Formula, Space group, Case, Theory, Remark, Result
amorphous InGaZnO4 (cooled at 270 K/ps), -, "In atom (bonded to 5 O; 2.57 Å from the defect) at an O vacancy holding two H (charge +2; as one H on metal and a hydroxyl; the missing O was bonded to 3 Zn; nearest metals Zn at 1.8 Å, Zn at 2.2 Å, Zn at 2.5 Å, Zn at 3.2 Å and In at 3.7 Å)", HSE06 on r2SCAN geometries, "such values missed their lab check, which had only other elements; a learned potential made the glass", quadrupole coupling C_Q of ¹¹⁵In -205 MHz
CuAl2, I4/mcm, Cu on Al's site paired with one Al vacancy, RPBE, the same calculation in r2SCAN missed its lab check on diffusion in compounds; a lower path may exist, "migration barrier (in the basal plane) 0.65 eV; activation energy of diffusion, formation plus migration (in the basal plane, stoichiometric crystal at 300 °C) 2.27 eV; migration barrier (along c) 0.56 eV; activation energy of diffusion, formation plus migration (along c, stoichiometric crystal at 300 °C) 2.18 eV"
gas-phase reaction SbH2(nPr) → SbH3 + propene, -, -, transition-state theory on CCSD(T)//PBE0-D3(BJ), not checked against measurements, log10 of the high-pressure rate constant in s⁻¹ (200 °C) -12.8; log10 of the high-pressure rate constant in s⁻¹ (300 °C) -8.1; log10 of the high-pressure rate constant in s⁻¹ (400 °C) -4.8
gaseous RuCl2(NH2)⁺, -, "triplet, cation of: amidodichlororuthenium", PBE0-D3(BJ)//ωB97X-D3(BJ), "the singlet is spin-contaminated, so the true gap is probably about twice this", electronic energy of the singlet relative to the triplet 0.27 eV